Simulation summary

an IrMo gate on amorphous Al₂O₃ was studied in r²SCAN (remark: a learned potential made the glass), where its vacuum work function of the electrode cleaved from the insulator equals 4.35 eV and its unrelaxed W_sep equals 2.26 J/m2.